Calculated properties

silicon carbide (SiC) (#186), carbon occupying the silicon site at a triple Shockley fault with (5,3) stacking on the (0001) plane, 4H polytype, Zhdanov numbers counted towards the Si face, charge 0 by HSE06 on r²SCAN geometries (VASP) (remark: not checked against measurements) → E_seg (site nearest the SF plane vs. bulk k site, negative = bound) 0.019 eV, segregation energy at the most favorable site near the fault (relative to the bulk cubic site, negative if bound) -0.010 eV
Ru (P63/mmc), Cr on Ru's site at the top of the slip by 1/3[1-100] on (0001) by PBEsol on r²SCAN geometries (remark: not checked against measurements; this method finds another magnetic state) → segregation energy at the site closest to the fault plane (negative = bound) 0.051 eV